DFT results

formula & space group & case & theory & remark & net magnetic moment μ [μB per atom] \\
\hline
Ir3Mn & P6_3/mmc & - & PBEsol+SOC & not the ground state & 0.45 \\
Al4Ir2Mn & R-3m & (0001) surface plane, 13.4 Å thick & HSE & - & 0.50 \\
Pd5Pt2Fe2 & C2/m & (0 1 0) surface plane, 7.6 Å thick & HSE & doubtful: the cells may be in different spin or electronic states, so their differences needn't come from the stated change & 1.04 \\
PrMnSi & P4/nmm & - & HSE & - & 1.48 \\